First-principles data

low-density amorphous InGaZnO4 (4.75 g/cm³), Zn atom (bonded to 4 O at 1.91 to 2.07 Å), defect-free, melt-quenched sample 1 / HSE06 on r²SCAN geometries (remark: such values missed their lab check; a learned potential made the glass) / ⁶⁷Zn quadrupolar coupling constant C_Q -12.3 MHz